First-principles data

compound & system & theory & remark & ΔE at s = 2.74 Å relative to the starting configuration [meV per 4-atom cell] & ΔE at s = 3.1 Å relative to the starting configuration [meV per 4-atom cell] & ΔE at s = 3.49 Å relative to the starting configuration [meV per 4-atom cell] & ΔE at s = 3.84 Å relative to the starting configuration [meV per 4-atom cell] & ΔE at s = 4.32 Å relative to the starting configuration [meV per 4-atom cell] & ΔE at s = 4.72 Å relative to the starting configuration [meV per 4-atom cell] \\
\hline
Janus monolayer Ge$_{2}$STe of SnS type with Ge–S in the top sublayer and Ge–Te in the bottom sublayer & homogeneous ferroelectric switching, lattice constants fixed, s the path length over all atoms & r2SCAN+rVV10 & not checked against measurements; the gap closes away from the polar form, so it's sensitive to the k-mesh & 240.5 & 175.4 & 7.4 & 144.2 & 397.8 & 184.6 \\